Simulation summary

| crystal | space group | system | theory | result | measured |
|---|---|---|---|---|---|
| Ag-In compound AgIn | #187 | - | DFT (PBEsol) | cell length a 3.190 Å; unit cell dimension c 4.521 Å; D_calc 9.278 g/cm^3; ⟨d_NN⟩ 2.916 Å; min. In–1NN distance 2.916 Å; longest center-to-vertex distance in the In coordination polyhedron 3.190 Å | - |
| ZrPt3Si3Ge | #6 | - | DFT (PBEsol) | cell length a 5.655 Å; cell length b 3.823 Å; unit cell dimension c 5.938 Å; D_calc 10.98 g/cm^3; ⟨d_NN⟩ 2.480 Å; cell angle beta (conventional cell) 100.9 degrees | - |
| HfTa2ZrSi4 | Pmm2 | - | r2SCAN meta-GGA | cell length a 3.040 Å; cell length b 8.506 Å; unit cell dimension c 5.223 Å; D_calc 9.148 g/cm^3; ⟨d_NN⟩ 2.719 Å; min. Hf–1NN distance 2.804 Å | - |
| LiYCo6O8 (lithium yttrium cobalt oxide) | #146 | - | PBE+U | cell length a 8.261 Å; unit cell dimension c 9.007 Å | - |
| Ba2FeSnO6 | P4/mmm | -2.25% uniaxial strain along [001] | DFT (PBEsol) | cell length a 4.077 Å; unit cell dimension c 7.797 Å; D_calc 6.984 g/cm^3; ⟨d_NN⟩ 2.117 Å; min. Sn–1NN distance 2.039 Å; longest center-to-vertex distance in the Sn coordination polyhedron 2.069 Å | - |
| SbBP2 | #156 | at a pressure of 1.5 GPa | rev-vdW-DF2 | cell length a 3.348 Å; unit cell dimension c 23.47 Å; D_calc 4.253 g/cm^3; ⟨d_NN⟩ 2.205 Å; min. P–1NN distance 1.933 Å; longest center-to-vertex distance in the P coordination polyhedron 2.563 Å | - |
| η2-AlCu | C2/m | +1% biaxial strain in the (001) plane | r2SCAN meta-GGA | cell length a 12.08 Å; cell length b 4.107 Å; unit cell dimension c 6.849 Å; D_calc 5.426 g/cm^3; ⟨d_NN⟩ 2.453 Å; min. Al–1NN distance 2.389 Å | unstrained AlCu (η, C2/m): density = 5.31 g/cm³ |
| SnSi2Ge3 | #44 | -2.4% isotropic strain within the (001) plane | DFT (PBE) | cell length a 3.997 Å; cell length b 11.99 Å; unit cell dimension c 5.913 Å; D_calc 4.603 g/cm^3; ⟨d_NN⟩ 2.440 Å; min. Sn–1NN distance 2.609 Å | - |